We ran r2SCAN on an O atom (bonded to 1 In and 2 Ga; 2.20 Å from the defect) at an O vacancy (charge +2; the missing O was bonded to 2 In and 1 Zn; nearest metals Zn at 2.0 Å, In at 2.0 Å, In at 2.6 Å, Ga at 3.1 Å and Ga at 3.2 Å) in amorphous InGaZnO₄ quenched at 270 K/ps (remark: not checked against measurements; a learned potential made the glass; without the cell's charged background, about 0.2 eV higher per unit of positive charge; with the core hole its sign may differ) and found that its initial-state contribution to the O 1s binding energy shift from the average over O atoms in the defect-free film is 0.44 eV and its initial-state oxygen 1s core-electron binding energy minus that of the same atom without the defect is 0.46 eV.

We ran r2SCAN+rVV10 on the etch step (*O)Si(CH3)3 + HF(g) + MeOH(g) → (*O)SiF(CH3)2 + CH3OH(g) + CH4(g) (HF replacing CH3, with MeOH as the proton's relay) on (101) surface of α-cristobalite SiO₂ bearing 2.4 trimethylsiloxy and 2.4 OH groups per nm² (cell area 1.63 nm²) and found that its lower bound for the TS imaginary mode (magnitude) is 936 cm-1.